Computed values

formula  space group  system  theory  remark  result
chalcopyrite zinc tin antimonide  -  Cd_Zn defect, on 1 of 8 sublattice sites  MS0  -  calculated E_LUMO − E_HOMO 0.000 eV
SnPb3S3Se  R3m, No. 160  neutral S_Se defect, supercell size: 32 atoms, reference: pure elements  r²SCAN  doubtful: the cells may differ in a second way, such as a distortion that only some of them made, so their differences needn't come from the stated change  E_form -0.06 eV
K2RbI3  P-3m1, No. 164  -  HSE  -  cell volume per atom 47.5 Å^3/atom
VCuAg2Te4  P-42m, No. 111  Cd_Cu defect, on 1 of 4 sublattice sites  rMS-RPBEl  doubtful: it includes the strain energy of another functional's geometry  ΔE_sub 0.13 eV